PBEsol run on LaNbO4 (space group P-4m2) finished: E_form = -2.88 eV/atom